First-principles data

Compound & Space group & System & Functional & Calculated lowest direct bandgap [eV] \\
\hline
trigonal SnSi3C4 & P3m1 & - & HSE & 3.552 \\
rhombohedral BiSbTe3 & R3m & isolated sheet, 1 layer thick & PBE0@PBE & 1.966 \\